DFT results

- TiNb5 (space group C2/m), (2 0 -1) facet: DFT-r2SCAN surface energy 2.2 J/m²
- MgCd2ZnTe4 (space group I-42m), (1 1 0) facet: DFT-r2SCAN surface energy 0.3 J/m²
- FeSi-type rhenium monosilicide, (2 1 0) facet: DFT-r2SCAN surface energy 2.6 J/m²
- β-mercuric chromate, (1 1 1) facet, without spin polarization: DFT-r2SCAN surface energy 0.3 J/m²
- theta-Ni2Si (space group P63/mmc), (10-12) surface, no spin: DFT-r2SCAN surface energy 2.0 J/m²
- ZrTi2O (space group Cc), (0 0 1) facet: DFT-r2SCAN surface energy 2.1 J/m²
- PbCu2O2 (space group C2/c), (0 0 1) facet: DFT-r2SCAN surface energy 0.7 J/m²
- Fe4Al3Si (space group P4/mmm), (001) surface: DFT-r2SCAN surface energy 2.3 J/m²